Compound  Space group  Method  Density of states within about 0.2 eV of the Fermi energy [states/eV per atom]
ordered Ta0.5Nb0.5Pd3  P-6m2, hexagonal  HSE06  0.384